Simulation summary

Rh2In9 (P21/c), (001) surface, 4.8 Å film by r2SCAN -> D(E) averaged from about 0.2 eV below to about 0.2 eV above EF 0.539 states/eV per atom
Zn4Ga5Al2 (C2/m), (100) surface, 10.4 Å thick film by optB86b-vdW -> D(E) averaged from about 0.2 eV below to about 0.2 eV above EF 0.346 states/eV per atom
L12 Cu3Zn, (111) surface, 8.4 Å thick film by LDA (VWN) -> D(E) averaged from about 0.2 eV below to about 0.2 eV above EF 0.423 states/eV per atom
Fe2Ge, thin film exposing the (110) face, approximately 11 Å thick, with Mn on the outermost Fe sites by HSE06 -> D(E) averaged from about 0.2 eV below to about 0.2 eV above EF 0.301 states/eV per atom, near-EF spin polarization -6.51 %, largest local magnetic moment (spin contribution) 3.871 μ_B